Computed values

## MoO2, (110) film, about 10 Å thick, with Se for the outermost O
rev-vdW-DF2 results
calculated bandgap: 0.00 eV

## AgNiO2, (001)-oriented film, ~7 Å thick, indexed on the ordered crystal's axes, outermost Ag replaced by Au
HSE06 results
calculated bandgap: 0.00 eV